Computed values

hydroxylated (001) surface of anatase TiO2, bearing 4.7 terminal OH groups per square nanometre, reaction OH* + AcOH → OAc* + H2O (surface group's replacement), 1.28 nm² cell by HSE06-D3(BJ)//r2SCAN+rVV10 (remark: not checked against measurements; a higher saddle may lie on the way; the saddle covers only a later part of the step) → activation barrier relative to the adsorbed state 0.37 eV, apparent barrier referenced to separated reactants -0.59 eV, maximum uphill energy along the full pathway through desorption, from any state to any later one 1.01 eV